polar orthorhombic HfO2 [Pca21], oxygen–zirconium complex (O_i–Zr_Hf), charge +1, spin 1/2, about C1 symmetry, nucleus: O with 2 Hf at 2.04 to 2.15 Å and 1 Zr at 2.18 Å, 2.44 Å from the atom with the most spin by HSE06 (remark: this charge is never the stable one; the electron may be partly the host's own) -> a_iso(¹⁷O) -5.08 MHz, uniaxial hyperfine constant b of the oxygen-17 nucleus (A∥ = a + 2b) -7.55 MHz, quadrupolar coupling constant χ of oxygen-17 1.42 MHz, η_EFG 0.79, local spin population from Voronoi analysis 0.042 electrons, s-orbital spin population in the atom's PAW sphere 0.001 electrons